According to DFT (LDA), the neutral point defect V_Si in Cr₆InSi in No. 200 (32 atoms per supercell, pure elements as reference) (remark: doubtful: it includes the strain energy of another functional's geometry) has a formation energy of 4.87 eV.

At the r²SCAN+D3(BJ) level, the neutral point defect V_As (site 1 of 2) in CdAs₂ in No. 92 (supercell size: 24 atoms, chemical potential limit: As-rich) (remark: doubtful: it includes the strain energy of another functional's geometry) shows a formation energy of 1.83 eV.

According to PET-OMat-S (machine-learned potential), the neutral point defect Cuᵢ in Au₂SnSb₂ in No. 166 (35 atoms per supercell, pure elements as reference) has a formation energy of 0.40 eV.

According to DFT (PBEsol), the neutral point defect Ru_Ti (next to 4 Mo and 4 Ru) in Ti₄MoRu₃ in No. 123 (32 atoms per supercell, pure elements as reference) has a formation energy of 0.84 eV.

According to SOGGA, the neutral point defect V_Fr in FrTl₂Cl₃ in No. 139 (30 atoms per supercell, pure elements as reference) has a formation energy of 4.04 eV.

At the DFT (r2SCAN) level, the neutral point defect N_P in Ga₄AlN₄P in No. 44 (50 atoms per supercell, pure elements as reference) shows a formation energy of -1.89 eV.

At the WC level, the neutral point defect V_Zn in Rb₂ZnGe in No. 63 (32 atoms per supercell, pure elements as reference) (remark: doubtful: it includes the strain energy of another functional's geometry) shows a formation energy of 1.32 eV.

According to DFT (PBEsol), a neutral Sn interstitial in CaIrSn3 in I4mm (25-atom cell, from the pure elements) has a formation energy of 0.79 eV.

At the hybrid DFT (HSE06) level, the neutral point defect Mgᵢ in MgZn₃SeTe₃ in No. 8 (32 atoms per supercell, pure elements as reference) (remark: doubtful: it includes the strain energy of another functional's geometry) shows a formation energy of 0.69 eV.

At the DFT (PBEsol) level, a neutral V-on-Ga antisite in V2FeGa in Ama2 (32-atom cell, from the pure elements) shows a formation energy of 0.82 eV.

According to DFT (r2SCAN), the neutral point defect Si_Mo in MoNi₂Si₂ in No. 127 (30 atoms per supercell, pure elements as reference) has a formation energy of 2.35 eV.

At the DFT (r2SCAN) level, the neutral point defect V_Ca (site 2 of 2) in Ca₂HfTaN₄ in No. 10 (32 atoms per supercell, pure elements as reference) shows a formation energy of 2.25 eV.

According to DFT (r2SCAN), the neutral point defect V_Ni (site 3 of 5) in TaNi₁₄Ga in No. 123 (32 atoms per supercell, pure elements as reference) has a formation energy of 1.85 eV.

At the hybrid DFT (HSE06) level, the neutral point defect V_Zr in Hf₄ZrC₂N₃ in No. 107 (50 atoms per supercell, pure elements as reference) (remark: doubtful: it includes the strain energy of another functional's geometry) shows a formation energy of 6.78 eV.

According to DFT (r2SCAN), the neutral point defect V_Pt (5-fold site) in La₂Pt₃SnSi₄ in No. 115 (30 atoms per supercell, pure elements as reference) (remark: doubtful) has a formation energy of 2.10 eV.

At the r²SCAN+SOC level, the neutral point defect V_Pt in BaPtZn in No. 194 (24 atoms per supercell, pure elements as reference) shows a formation energy of 1.88 eV.